## MoSnSe4 [P2/m]
rev-vdW-DF2 results
average distance from the Mo site to its 6 nearest neighbors: 2.558 Å

## VMoTe4 [P2/m]
rVV10 results
remark: doubtful
average distance from the Mo site to its 6 nearest neighbors: 2.772 Å

## TaMo3S7Te [Cm]
r2SCAN+D3(BJ) results
average distance from the Mo site to its 6 nearest neighbors: 2.460 Å

## NaCrMoS4 [P2/m]
PBE results
remark: doubtful
average distance from the Mo site to its 6 nearest neighbors: 2.443 Å

## NbMo3S4Se4 [Pm]
PBE+D3(BJ) results
average distance from the Mo site to its 6 nearest neighbors: 2.480 Å

## AgMoP2Se6 [C2]
rev-vdW-DF2 results
average distance from the Mo site to its 6 nearest neighbors: 2.625 Å